Simulation summary

reaction TaH2(Cp)* → TaH(Cp)* + H* on Si-terminated TaSi2(10-12) by harmonic transition-state theory on RPBE//rev-vdW-DF2 (remark: the surface itself rearranges) => log10 of the rate constant of the forward reaction in s⁻¹ at 200 °C 12.3, log10 of the rate constant of the forward reaction in s⁻¹ at 300 °C 12.5, log10 of the rate constant of the forward reaction in s⁻¹ at 400 °C 12.6